First-principles data

| Formula | Symmetry | Case | Method | Result |
|---|---|---|---|---|
| Fe₆Ni₅Rh | Cmmm | - | r2SCAN | net magnetization 1.79 μ_B/atom |
| V2Cu | Immm | no spin | r2SCAN | ΔE_f 0.15 eV/atom |
| L21 MgNi₂Sb | - | - | r2SCAN+rVV10 | density 7.75 g/cm3; signed distance to the hull of all other phases (positive above) 116 meV/atom; atomization energy per atom 3.82 eV/atom; total DOS at the Fermi energy 0.38 per eV per atom |
| Sc2PbP | R-3m | - | Eliashberg theory (on r2SCAN's linear response, with PBEsol's spin-orbit correction) | r2SCAN electronic specific heat coefficient γ, including any spin-orbit correction 4.56 mJ/(mol K²); r2SCAN superconducting critical temperature from the anisotropic Eliashberg equations with any spin–orbit coupling (SOC) correction applied 0.2 K; total EPC strength 0.32; isotropic Eliashberg T_c 0.0 K; λ⟨ω²⟩ (r2SCAN, with any SOC correction) 86 meV²; α²F-weighted log-average phonon energy from r2SCAN, including any correction for SOC 8.9 meV |
| In₂Pd₃Zr | P3̄m1 | - | r2SCAN, with independent particles | 248 nm k value of the film 2.35; film refractive index at 248 nm 2.03 |
| Ir₅La | P6/mmm | - | r2SCAN, from the optical spectrum | Drude plasma frequency 5.30 eV |
| AlKSb₄ | Pnma | - | r2SCAN's bands fitted to HSE06's (with spin-orbit coupling) | input bandgap (HSE06+SOC) 0.67 eV |
| ilmenite-type ZnGeO3 | R-3 | - | r2SCAN+rVV10 | density 6.32 g/cm3; signed distance to the hull of all other phases (positive above) 13 meV/atom; atomization energy per atom 4.68 eV/atom |
| GdO₄V₂ | Fddd | - | r2SCAN+U | max. atomic moment 6.83 Bohr magnetons; volume magnetization μ_0M 0.00 T; energy of the lowest non-ferromagnetic order relative to the ferromagnetic state -66 meV per magnetic atom |
| Sn₂Ti₅ | R3̄m | (112̄0) surface plane | r2SCAN | work function 4.17 eV |
| O₄PbZr | I4₁/a | - | r2SCAN+rVV10 | density 8.32 g/cm3; signed distance to the hull of all other phases (positive above) 38 meV/atom; atomization energy per atom 5.79 eV/atom |
| MgS₃Zn₂ | Cmc2₁ | temperature: 300, mass of: Mg, mass: 65.4 | Boltzmann equation in r2SCAN, with Mg's mass set to 65.4 | relative coherence contribution to the lattice thermal conductivity at room temperature (BTE, r2SCAN, one element's mass changed) 1.05 %; four-phonon scattering fraction for heat-carrying modes at room temperature from the Boltzmann transport equation with r2SCAN and an altered atomic mass for one element 17.4 %; mean free path above which phonons carry half of the heat at room temperature (Boltzmann transport equation, r²SCAN, altered mass for one element) 280.8 nm; BTE-calculated LTC along the a axis at room temperature using r2SCAN with one element assigned a different mass 24.06 W/mK; phonon thermal conductivity along the b axis at room temperature from r²SCAN Boltzmann transport calculations with the mass of one atomic species modified 25.30 W/mK; κ_ph ∥ c (300 K, phonon BTE, DFT-r2SCAN, modified mass for one element) 24.26 W/mK |